r2SCAN predicts that NiCu₂O₄ (111̄) [No. 15] has a surface energy γ of 1.05 J/m2. r2SCAN gives Ga₂₆HfAs₂₇ [No. 216] a calculated density of 5.37 g cm⁻³, a decomposition energy ΔE_d (compound minus competing phases) of 47 meV/atom, an atomization energy per atom of 3.35 eV per atom and a density of states at the Fermi level of 0.11 per eV per atom. r2SCAN+rVV10 gives InLaO₃ [No. 73] a calculated density of 6.42 g cm⁻³, a decomposition energy ΔE_d (compound minus competing phases) of 168 meV/atom and an atomization energy per atom of 5.78 eV per atom. r2SCAN predicts that Ta₇ErO₁₉ [No. 188] has a bulk modulus of 202 GPa. r2SCAN gives the (10-12) surface of SrAgP [P63/mmc] an ionization potential of 3.24 eV. r2SCAN gives Ta₇BiO₁₉ [No. 188] a hole polaron level depth (ε_pol − E_VBM) of 1.82 eV and an energy gain upon hole self-trapping of 0.617 eV. the study of adsorption in BEEF-vdW (on RPBE's structures) predicts that the (116) surface of MnNi2 [I41/amd] has a BEEF-vdW ensemble spread of the H* binding energy of 0.08 eV, a BEEF-vdW ensemble spread of the N* binding energy of 0.32 eV and a BEEF-vdW ensemble standard deviation of E_ads(H) − E_ads(N) of 0.27 eV. a hydrogen-like model (on r2SCAN+rVV10's band mass) gives an indium atom occupying a cadmium lattice site (In_Cd) in Cd₃Te₂S [No. 156] (remark: a hydrogen-like estimate) a trap depth of the deepest defect level, relative to the nearest band edge of 0.02 eV and an E_C − E_D for the In donor of 0.02 eV. HSE06 predicts that ilmenite-type NbLiO₃ has a net spin moment of 0.00 μ_B/atom. r2SCAN gives Mn4Co8Ga3Ge [R-3m] a ΔH_f of -0.24 eV per atom. r2SCAN predicts that the (001) surface of Be2Sn2AsP3 [C2] has a surface energy γ of 1.03 J/m2. r2SCAN predicts that Ga₃Pd₄Ca₂ (150) [No. 64] has an E_vac − E_F of 3.60 eV.